Co4 Sb2 Sc1 in P4_2/mnm by PBEsol+DMFT → max. long-lived d moment (PM state) 0.560 μB, highest instantaneous on-site magnetic moment of the d electrons 1.503 μB, ratio of the quasiparticle effective mass to the band mass 1.857
C3 O1 Sc8 in R-3m, Mo-for-Sc substitution (Mo_Sc) (next to 3 C), 1 in 16 by PBEsol+DMFT → max. long-lived d moment (PM state) 0.152 μB, highest instantaneous on-site magnetic moment of the d electrons 1.776 μB
Ga4 Mn2 Sc1(101) in I4/mmm, 11.9 Å film by PBEsol+DMFT → max. long-lived d moment (PM state) 3.626 μB, highest instantaneous on-site magnetic moment of the d electrons 3.759 μB
CrSnO2 in P63/mmc, Cu substituting for Cr, 1 in 8 by PBEsol+DMFT → max. long-lived d moment (PM state) 2.941 μB, highest instantaneous on-site magnetic moment of the d electrons 3.083 μB
I6 Ru1 Zr1 in P31m by PBEsol+DMFT → max. long-lived d moment (PM state) 0.045 μB, highest instantaneous on-site magnetic moment of the d electrons 1.239 μB
Co1 P1 Ta4 in P4/mcc, neutral H at an interstitial site (H_i), 24-atom cell by PBEsol+DMFT → max. long-lived d moment (PM state) 0.101 μB, highest instantaneous on-site magnetic moment of the d electrons 1.448 μB
AlB2-type vanadium diboride in P6/mmm, Na-for-vanadium substitution (Na_V), 1 in 8 by PBEsol+DMFT → max. long-lived d moment (PM state) 0.144 μB, highest instantaneous on-site magnetic moment of the d electrons 1.772 μB
Fe1 Mn6 Pd1 in Pmm2 by PBEsol+DMFT → max. long-lived d moment (PM state) 0.691 μB, highest instantaneous on-site magnetic moment of the d electrons 2.203 μB, ratio of the quasiparticle effective mass to the band mass 1.726
Co1 Cu1 In1 Sc1 in F-43m by PBEsol+DMFT → max. long-lived d moment (PM state) 0.685 μB, highest instantaneous on-site magnetic moment of the d electrons 1.494 μB
TiCoP in Pnma by PBEsol+DMFT → max. long-lived d moment (PM state) 0.061 μB, highest instantaneous on-site magnetic moment of the d electrons 1.613 μB, ratio of the quasiparticle effective mass to the band mass 1.247
SrCoGe2 in R-3m, neutral Sr vacancy, 32-atom cell by PBEsol+DMFT → max. long-lived d moment (PM state) 0.355 μB, highest instantaneous on-site magnetic moment of the d electrons 1.414 μB
Mn2 Pt9 Sn1 in P4/mmm, neutral Sn antisite on the Mn site (Sn_Mn), 24-atom cell by PBEsol+DMFT → max. long-lived d moment (PM state) 4.074 μB, highest instantaneous on-site magnetic moment of the d electrons 4.163 μB
2H-vanadium(IV) selenide, neutral Se interstitial (Se_i), 24-atom cell by PBEsol+DMFT → max. long-lived d moment (PM state) 0.580 μB, highest instantaneous on-site magnetic moment of the d electrons 1.920 μB
L12-ordered CoPt3 by PBEsol+DMFT → max. long-lived d moment (PM state) 1.763 μB, highest instantaneous on-site magnetic moment of the d electrons 1.987 μB
N4 Ti6 V1 Zr1 in Amm2, neutral vacant Ti site (Va_Ti) (site 2 of 3), 24-atom cell by PBEsol+DMFT → max. long-lived d moment (PM state) 0.266 μB, highest instantaneous on-site magnetic moment of the d electrons 1.896 μB
In2Ti2O7 in C2/m by PBEsol+DMFT → max. long-lived d moment (PM state) 0.018 μB, highest instantaneous on-site magnetic moment of the d electrons 1.193 μB
Ru1 Ta4(110) in I4/m, 5.1 Å film by PBEsol+DMFT → max. long-lived d moment (PM state) 0.172 μB, highest instantaneous on-site magnetic moment of the d electrons 1.515 μB, ratio of the quasiparticle effective mass to the band mass 1.050
B1 Co4 La1 in P6/mmm, Y-for-La substitution (Y_La) (18-fold site), 1 in 6 by PBEsol+DMFT → max. long-lived d moment (PM state) 1.094 μB, highest instantaneous on-site magnetic moment of the d electrons 1.680 μB
Fe1 O6 Ru1 Sr1 in P312 by PBEsol+DMFT → max. long-lived d moment (PM state) 2.890 μB, highest instantaneous on-site magnetic moment of the d electrons 3.136 μB
B4 Co3 Fe5 in Cm, Zn-for-Fe substitution (Zn_Fe) (site 4 of 5), 1 in 15 by PBEsol+DMFT → max. long-lived d moment (PM state) 1.458 μB, highest instantaneous on-site magnetic moment of the d electrons 2.169 μB
Fe1 Hf6 Se2 in P31m, P-for-Se substitution (P_Se), 1 in 6 by PBEsol+DMFT → max. long-lived d moment (PM state) 0.199 μB, highest instantaneous on-site magnetic moment of the d electrons 1.739 μB
hexagonal molybdenum monophosphide by PBEsol+DMFT → max. long-lived d moment (PM state) 0.056 μB, highest instantaneous on-site magnetic moment of the d electrons 1.716 μB, ratio of the quasiparticle effective mass to the band mass 1.090
Ge1 V7 in Pm-3, In-for-Ge substitution (In_Ge), 1 in 4 by PBEsol+DMFT → max. long-lived d moment (PM state) 0.211 μB, highest instantaneous on-site magnetic moment of the d electrons 1.909 μB
Pt1 Rh3 in Pm-3m, Ag-for-Rh substitution (Ag_Rh), 1 in 24 by PBEsol+DMFT → max. long-lived d moment (PM state) 0.229 μB, highest instantaneous on-site magnetic moment of the d electrons 1.320 μB